Computed values

HSE06 at r2SCAN's lattice gives O at the P position (O_P) in zinc-blende GaP (F-43m) (charge state 0, C_3v symmetry) a mean distance from O to 3 Ga neighbours (for the defect's O, 64-site cell, one k-point) of 2.007 Å.